B33 HfPt was studied in r2SCAN, where its elongation of the equilibrium morphology equals 1.02, its equilibrium morphology flatness equals 1.13, its relative area of the most exposed facet family in the Wulff construction equals 47.1 %, its surface energy weighted by Wulff facet area fractions equals 1.87 J/m2, its formation energy ΔE<sub>f</sub> for a 5 nm crystallite equals -0.944 eV/atom and its equilibrium morphology sphericity equals 0.94.
Within r2SCAN, ScRuAl [#107] is found to have an elongation of the equilibrium morphology of 1, an equilibrium morphology flatness of 1.32, a relative area of the most exposed facet family in the Wulff construction of 38 %, a surface energy weighted by Wulff facet area fractions of 1.80 J/m2, a formation energy ΔE<sub>f</sub> for a 5 nm crystallite of -0.455 eV/atom and an equilibrium morphology sphericity of 0.94.
Within r2SCAN, CaFe2O4-type strontium yttrium oxide is found to have an elongation of the equilibrium morphology of 1.07, an equilibrium morphology flatness of 1.156, a relative area of the most exposed facet family in the Wulff construction of 27 %, a surface energy weighted by Wulff facet area fractions of 1.23 J/m2, a formation energy ΔE<sub>f</sub> for a 5 nm crystallite of -3.482 eV/atom and an equilibrium morphology sphericity of 0.93.
Y<sub>4</sub>Al<sub>2</sub>O [#139] was studied in r2SCAN, where its elongation of the equilibrium morphology equals 1, its equilibrium morphology flatness equals 1.28, its relative area of the most exposed facet family in the Wulff construction equals 30 %, its surface energy weighted by Wulff facet area fractions equals 1.02 J/m2, its formation energy ΔE<sub>f</sub> for a 5 nm crystallite equals -0.929 eV/atom and its equilibrium morphology sphericity equals 0.94.
ScNbC<sub>2</sub> [#166] was studied in r2SCAN, where its elongation of the equilibrium morphology equals 1.01, its equilibrium morphology flatness equals 1, its relative area of the most exposed facet family in the Wulff construction equals 100 %, its surface energy weighted by Wulff facet area fractions equals 1.53 J/m2, its formation energy ΔE<sub>f</sub> for a 5 nm crystallite equals -0.580 eV/atom and its equilibrium morphology sphericity equals 0.81.
ordered HgSe<sub>0.5</sub>S<sub>0.5</sub> [#115] was studied in r2SCAN+rVV10, where its elongation of the equilibrium morphology equals 1, its equilibrium morphology flatness equals 1.02, its relative area of the most exposed facet family in the Wulff construction equals 43 %, its surface energy weighted by Wulff facet area fractions equals 0.29 J/m2, its formation energy ΔE<sub>f</sub> for a 5 nm crystallite equals -0.145 eV/atom and its equilibrium morphology sphericity equals 0.92.
PdN<sub>6</sub>O<sub>14</sub> [#14] was studied in r2SCAN, where its elongation of the equilibrium morphology equals 1.15 and its relative area of the most exposed facet family in the Wulff construction equals 64 %.
Within r2SCAN, Ba<sub>3</sub>Fe<sub>2</sub>O<sub>6</sub> [#139] (remark: with most of the surface rearranged) is found to have an elongation of the equilibrium morphology of 1, an equilibrium morphology flatness of 1.571, a surface energy weighted by Wulff facet area fractions of 0.62 J/m2, a formation energy ΔE<sub>f</sub> for a 5 nm crystallite of -2.350 eV/atom and an equilibrium morphology sphericity of 0.87.
PbCuF6 [P-1] was studied in r2SCAN+rVV10, where its elongation of the equilibrium morphology equals 1.025, its equilibrium morphology flatness equals 1.78, its relative area of the most exposed facet family in the Wulff construction equals 35 %, its surface energy weighted by Wulff facet area fractions equals 0.52 J/m2, its formation energy ΔE<sub>f</sub> for a 5 nm crystallite equals -1.960 eV/atom and its equilibrium morphology sphericity equals 0.87.
Co<sub>5</sub>O<sub>8</sub> [#216] was studied in r2SCAN, where its elongation of the equilibrium morphology equals 1, its equilibrium morphology flatness equals 1, its surface energy weighted by Wulff facet area fractions equals 0.941 J/m2 and its formation energy ΔE<sub>f</sub> for a 5 nm crystallite equals -1.136 eV/atom.
Within r2SCAN, IrBe [#221] is found to have an elongation of the equilibrium morphology of 1, an equilibrium morphology flatness of 1, a surface energy weighted by Wulff facet area fractions of 2.747 J/m2, a formation energy ΔE<sub>f</sub> for a 5 nm crystallite of -0.353 eV/atom and an equilibrium morphology sphericity of 0.97.
SnTe<sub>5</sub> [#10] was studied in r2SCAN+rVV10, where its elongation of the equilibrium morphology equals 1.05, its equilibrium morphology flatness equals 1.21, its relative area of the most exposed facet family in the Wulff construction equals 23 %, its surface energy weighted by Wulff facet area fractions equals 0.298 J/m2, its formation energy ΔE<sub>f</sub> for a 5 nm crystallite equals 0.022 eV/atom and its equilibrium morphology sphericity equals 0.93.
Gd<sub>3</sub>InO<sub>6</sub> [#148] was studied in r2SCAN+rVV10, where its elongation of the equilibrium morphology equals 1, its equilibrium morphology flatness equals 1.05, its relative area of the most exposed facet family in the Wulff construction equals 33 %, its surface energy weighted by Wulff facet area fractions equals 1.45 J/m2, its formation energy ΔE<sub>f</sub> for a 5 nm crystallite equals -3.128 eV/atom and its equilibrium morphology sphericity equals 0.938.
NbH [Cmme] was studied in r2SCAN (remark: with most of the surface rearranged), where its elongation of the equilibrium morphology equals 1.03, its equilibrium morphology flatness equals 1.03, its relative area of the most exposed facet family in the Wulff construction equals 50 %, its surface energy weighted by Wulff facet area fractions equals 1.74 J/m2, its formation energy ΔE<sub>f</sub> for a 5 nm crystallite equals -0.061 eV/atom and its equilibrium morphology sphericity equals 0.93.
Within r2SCAN, Sc<sub>4</sub>ZrO [#15] is found to have an elongation of the equilibrium morphology of 1.07, an equilibrium morphology flatness of 1, a relative area of the most exposed facet family in the Wulff construction of 22 %, a surface energy weighted by Wulff facet area fractions of 1.356 J/m2, a formation energy ΔE<sub>f</sub> for a 5 nm crystallite of -0.839 eV/atom and an equilibrium morphology sphericity of 0.95.
Within r2SCAN, Zr<sub>5</sub>Sb<sub>3</sub> [#193] is found to have an elongation of the equilibrium morphology of 1, an equilibrium morphology flatness of 1.13, a relative area of the most exposed facet family in the Wulff construction of 31 %, a surface energy weighted by Wulff facet area fractions of 1.217 J/m2, a formation energy ΔE<sub>f</sub> for a 5 nm crystallite of -0.555 eV/atom and an equilibrium morphology sphericity of 0.96.
Within r2SCAN+rVV10, CuPdSe<sub>2</sub> [#53] is found to have an elongation of the equilibrium morphology of 1.01, an equilibrium morphology flatness of 1.311, a relative area of the most exposed facet family in the Wulff construction of 35 %, a surface energy weighted by Wulff facet area fractions of 0.63 J/m2, a formation energy ΔE<sub>f</sub> for a 5 nm crystallite of -0.125 eV/atom and an equilibrium morphology sphericity of 0.91.
Mg<sub>6</sub>Se<sub>5</sub>S [#12] was studied in r2SCAN+rVV10, where its elongation of the equilibrium morphology equals 1, its equilibrium morphology flatness equals 1, its relative area of the most exposed facet family in the Wulff construction equals 67 %, its surface energy weighted by Wulff facet area fractions equals 0.528 J/m2, its formation energy ΔE<sub>f</sub> for a 5 nm crystallite equals -1.407 eV/atom and its equilibrium morphology sphericity equals 0.81.
Within r2SCAN, YMoO<sub>3</sub> [#62] is found to have an elongation of the equilibrium morphology of 1.02, an equilibrium morphology flatness of 1.02, a relative area of the most exposed facet family in the Wulff construction of 45 %, a surface energy weighted by Wulff facet area fractions of 1.63 J/m2, a formation energy ΔE<sub>f</sub> for a 5 nm crystallite of -2.652 eV/atom and an equilibrium morphology sphericity of 0.952.
Ca<sub>2</sub>HfO<sub>4</sub> [#55] was studied in r2SCAN+rVV10, where its elongation of the equilibrium morphology equals 1.23, its equilibrium morphology flatness equals 1.01, its relative area of the most exposed facet family in the Wulff construction equals 30 %, its surface energy weighted by Wulff facet area fractions equals 1.41 J/m2, its formation energy ΔE<sub>f</sub> for a 5 nm crystallite equals -3.435 eV/atom and its equilibrium morphology sphericity equals 0.924.
Within r2SCAN, Ag2HgF5 [C2/c] is found to have an elongation of the equilibrium morphology of 1.11, an equilibrium morphology flatness of 1.43, a relative area of the most exposed facet family in the Wulff construction of 50 %, a surface energy weighted by Wulff facet area fractions of 0.307 J/m2, a formation energy ΔE<sub>f</sub> for a 5 nm crystallite of -1.330 eV/atom and an equilibrium morphology sphericity of 0.87.
LaAuTe<sub>2</sub> [#57] was studied in r2SCAN (remark: with most of the surface rearranged), where its elongation of the equilibrium morphology equals 1.02, its equilibrium morphology flatness equals 1.154, its relative area of the most exposed facet family in the Wulff construction equals 26 %, its surface energy weighted by Wulff facet area fractions equals 0.44 J/m2, its formation energy ΔE<sub>f</sub> for a 5 nm crystallite equals -1.111 eV/atom and its equilibrium morphology sphericity equals 0.94.
Within r2SCAN+rVV10, BaPbSi2O6 [Cmcm] is found to have an elongation of the equilibrium morphology of 1.22, an equilibrium morphology flatness of 1.21, a relative area of the most exposed facet family in the Wulff construction of 23 %, a surface energy weighted by Wulff facet area fractions of 1.03 J/m2, a formation energy ΔE<sub>f</sub> for a 5 nm crystallite of -2.737 eV/atom and an equilibrium morphology sphericity of 0.93.
HfTi3P2 [I4mm] was studied in r2SCAN, where its elongation of the equilibrium morphology equals 1.16, its equilibrium morphology flatness equals 1, its relative area of the most exposed facet family in the Wulff construction equals 50.2 %, its surface energy weighted by Wulff facet area fractions equals 2.02 J/m2, its formation energy ΔE<sub>f</sub> for a 5 nm crystallite equals -0.915 eV/atom and its equilibrium morphology sphericity equals 0.95.